First-principles data

DFT-r2SCAN gives intermetallic VRe2 in P-3m1, no. 164 a magnetic moment of 0.00 μB per atom.

DFT-r2SCAN predicts that ZnSc2O4 in Fd-3m has a magnetic moment of 0.00 μB per atom.

DFT-r2SCAN gives Li2RhH2 (lithium rhodium hydride) in I4/mmm, no. 139 a magnetic moment of 0.00 μB per atom.

DFT-r2SCAN predicts that LiCu2AlP2 in P-3m1 has a magnetic moment of 0.00 μB per atom.

DFT-r2SCAN predicts that intermetallic HfTiZn in I4mm, no. 107 has a magnetic moment of 0.00 μB per atom.

DFT-r2SCAN predicts that NaAl2TaN4 (sodium aluminum tantalum nitride) in R-3m, no. 166 has a magnetic moment of 0.00 μB per atom.

DFT-PBE gives intermetallic HfBe4Zn in P-6m2, no. 187 a magnetic moment of 0.00 μB per atom.

r2SCAN+rVV10 gives Zn2NO3Cl3 in C2, no. 5 a magnetic moment of 0.00 μB per atom.

r2SCAN+rVV10 gives intermetallic NaHgBi2 in P4/mmm, no. 123 a magnetic moment of 0.00 μB per atom.

DFT-r2SCAN predicts that LaBiI2Cl in P-3m1 has a magnetic moment of 0.00 μB per atom.

DFT-HSE06 gives Na2TiWO6 in P31c a magnetic moment of 0.00 μB per atom.

DFT-r2SCAN gives La2CaSi2Te2 in R-3m, no. 166 a magnetic moment of 0.00 μB per atom.

DFT-r2SCAN gives CuSi6P3 in Imm2, no. 44 a magnetic moment of 0.00 μB per atom.

DFT-r2SCAN predicts that BiPt2Te3 (bismuth platinum telluride) in P3m1, no. 156 has a magnetic moment of 0.00 μB per atom.

DFT-r2SCAN gives CaTeF6 in P1, no. 1 a magnetic moment of 0.00 μB per atom.

r2SCAN+rVV10 predicts that SbIO6 in R-3, no. 148 has a magnetic moment of 0.00 μB per atom.